With r²SCAN, we obtain for ZnCu2Ba3 in P4/mmm a shear modulus of 12.8 GPa, a Young's modulus of 32.7 GPa, a Poisson ratio of 0.28, a density of 5.32 g/cm³, a hydrostatic bulk modulus of 24.8 GPa and a universal anisotropy index of 0.03. With r²SCAN, we obtain for TlRb3F6 in I4/mmm a nearest neighbours (Tl–F) of 2.13 Å and a nearest neighbours (Rb–F) of 2.62 Å. Calculations on HfFe4Cu in F-43m with r²SCAN yield a states at Fermi level with spin-orbit coupling of 0.39 per eV per atom and a cohesive energy with spin-orbit coupling of 4.72 eV/atom. With r2SCAN+rVV10, we obtain for C3H2N2O3 in P21/c a formation energy of -0.68 eV/atom. With r²SCAN, we obtain for PtTi in Pnma a mean Bader charge (Ti) of 1.58 e and a mean Bader charge (Pt) of -1.58 e. With r²SCAN, we obtain for InBaGe in P63/mmc a bulk modulus of 40 GPa. Calculations on Mg3Fr2F8 in C2/m with r2SCAN shifted to the HSE06 gap+SOC yield a refractive index at long wavelengths of 1.47, an electronic permittivity of 2.15, a refractive index at 589 nm of 1.47, a birefringence at long wavelengths of 0.018, a birefringence at 589 nm of 0.019 and a Abbe number of 82. Calculations on CuScSnSeS2 in Cmcm with r²SCAN yield an electrons per atom (filled shells, Cu 3d) of 9.7, a band centre from the valence band top (filled shells, Cu 3d) of -2.49 eV, an electrons per atom (filled shells, Sc 3d) of 1.7, an electrons per atom (filled shells, Sn 5s) of 1.9, a band centre from the valence band top (filled shells, Sn 5s) of -5.97 eV and an electrons per atom (filled shells, Sn 5p) of 1.5.